We ran r2SCAN on the (021) surface of ScGe2 (space group Cmcm) and found that its γ_surf is 1.1 J/m^2.
When the (102) chalcopyrite zinc tin arsenide surface (space group No. 122) is calculated with r2SCAN+rVV10, the γ_surf is 0.8 J/m^2.
We ran r2SCAN on the (0001) Zr₅Si₃N surface (space group No. 193) and found that its γ_surf is 2.0 J/m^2.
When the (001) Ca₅Bi₆O₈Cl₁₂ surface (space group No. 71) is calculated with r2SCAN, the γ_surf is 0.4 J/m^2.
When the (100) MnFe₅Al₆ surface (space group No. 65) is calculated with r2SCAN, the γ_surf is 1.9 J/m^2.
When the (210) surface of Y3SnC (space group Pm-3m) is calculated with r2SCAN, the γ_surf is 1.4 J/m^2.
We ran r2SCAN on the (101) surface of tetragonal scheelite BiVO4 (space group I41/a) and found that its γ_surf is 0.4 J/m^2.
When the (110) surface plane of Gd₂Ti₂O₇ (gadolinium titanate) (space group No. 227) is calculated with r2SCAN, the γ_surf is 1.1 J/m^2.
We ran r2SCAN+D4 on the (10-13) CdSb₄Te₇ surface (space group No. 164) and found that its γ_surf is 0.4 J/m^2.
We ran r2SCAN on the (001) HgTl₅Te₂ surface (space group No. 140) and found that its γ_surf is 0.1 J/m^2.
We ran r2SCAN+rVV10 on the (100) Pb₃GeO₅ surface (space group No. 4) and found that its γ_surf is 0.6 J/m^2.
When the (110) η-carbide-type Zr₄Pd₂O surface is calculated with PBEsol, the γ_surf is 1.9 J/m^2.